DFT results

rhombohedral CaAl$_{2}$HfO$_{6}$ (R32, No. 155) by r2SCAN -> formation enthalpy -3.41 eV per atom
trigonal HfZrSO (P3m1, No. 156) by LDA -> formation enthalpy -2.27 eV per atom
rhombohedral AlInO$_{3}$ (R3c, No. 161) by LDA -> formation enthalpy -2.56 eV per atom
trigonal K$_{3}$Ta$_{2}$NbO$_{9}$ (P$\bar{3}$m1, No. 164) by LDA (remark: doubtful: it includes the strain energy of another functional's geometry) -> formation enthalpy -2.98 eV per atom
Nb1 Re1 S1 Te3 (P3m1, #156) by vdW-DF-cx -> formation enthalpy -0.20 eV per atom
orthorhombic Sn$_{2}$HfTiO$_{6}$ (Pmm2, No. 25) by r2SCAN (remark: doubtful: it includes the strain energy of another functional's geometry) -> formation enthalpy -2.61 eV per atom
rhombohedral Ga$_{3}$AlAs$_{2}$Sb$_{2}$ (R3m, No. 160) by PBE -> formation enthalpy -0.23 eV per atom
AgScPBr (R3m) by PBE -> formation enthalpy -0.95 eV per atom
orthorhombic Cu$_{2}$ZnPbS$_{4}$ (Pmn2$_{1}$, No. 31) by PET-OMat-S (machine-learned potential) -> formation enthalpy -0.37 eV per atom
trigonal Ga$_{3}$Al$_{5}$N$_{8}$ (P3m1, No. 156), P3m1 order with 12% unlike pairs by PET-MAD-S 1.6 (machine-learned potential) -> formation enthalpy -1.28 eV per atom
LiInTe2 (R3m) by PBE -> formation enthalpy -0.57 eV per atom
HCoO2 (Cmcm) by LDA (remark: doubtful: it includes the strain energy of another functional's geometry) -> formation enthalpy -1.36 eV per atom
trigonal Ta$_{2}$Si$_{4}$C$_{5}$Ge (P3m1, No. 156) by rev-vdW-DF2 -> formation enthalpy -0.01 eV per atom
InBN2 (P3m1) by r²SCAN+rVV10 (remark: doubtful: it includes the strain energy of another functional's geometry) -> formation enthalpy 0.39 eV per atom
monoclinic YInSi$_{2}$O$_{7}$ (C2, No. 5) by PBE -> formation enthalpy -2.75 eV per atom
trigonal VMoSe$_{2}$ (P$\bar{3}$m1, No. 164) by MACE-MPA-0 (machine-learned potential) -> formation enthalpy -0.19 eV per atom
rhombohedral InGa$_{4}$P$_{5}$ (R3m, No. 160) by PBEsol -> formation enthalpy -0.35 eV per atom
cubic Ni$_{3}$Cd$_{2}$Si$_{3}$P$_{6}$ (I$\bar{4}$3m, No. 217) by PBE -> formation enthalpy -0.07 eV per atom
monoclinic SnWO$_{5}$ (Pm, No. 6) by LDA (remark: doubtful: it includes the strain energy of another functional's geometry) -> formation enthalpy -2.08 eV per atom
rhombohedral Hf$_{2}$Nb$_{3}$N$_{5}$ (R$\bar{3}$m, No. 166) by PBEsol -> formation enthalpy -1.54 eV per atom
tetragonal Hf$_{3}$ZrSe$_{8}$ (P$\bar{4}$m2, No. 115) by TPSS (remark: doubtful: it includes the strain energy of another functional's geometry) -> formation enthalpy -1.09 eV per atom
CdSnPSb (R3m) by PBEsol -> formation enthalpy 0.12 eV per atom
trigonal CrCoSeTe (P3m1, No. 156) by MACE-MPA-0 (machine-learned potential) -> formation enthalpy -0.12 eV per atom
monoclinic HfNbCN (C2, No. 5) by RPBE (remark: doubtful: it includes the strain energy of another functional's geometry) -> formation enthalpy -1.14 eV per atom
IrPt3Ni4Si8 (Pm) by LDA (remark: doubtful: it includes the strain energy of another functional's geometry) -> formation enthalpy -0.65 eV per atom
trigonal Cd$_{2}$AsCl (P3m1, No. 156) by LDA -> formation enthalpy -0.37 eV per atom
cubic RbOs$_{2}$S$_{6}$ (Fd$\bar{3}$m, No. 227) by r2SCAN (remark: doubtful: it includes the strain energy of another functional's geometry) -> formation enthalpy -0.15 eV per atom
tetragonal KTlTeCl$_{6}$ (P4/nmm, No. 129) by LDA -> formation enthalpy -1.19 eV per atom
cubic La$_{2}$NiTiO$_{6}$ (Fm$\bar{3}$m, No. 225) by LDA -> formation enthalpy -3.18 eV per atom
tetragonal Cu$_{2}$GaAlSe$_{4}$ (I$\bar{4}$, No. 82) by PBE -> formation enthalpy -0.55 eV per atom
orthorhombic EuCoAl$_{4}$ (Pmma, No. 51) by PBE+U -> formation enthalpy -0.42 eV per atom
trigonal Cd$_{5}$SnS$_{2}$Se$_{4}$ (P3m1, No. 156) by PET-OMat-S (machine-learned potential) -> formation enthalpy -0.55 eV per atom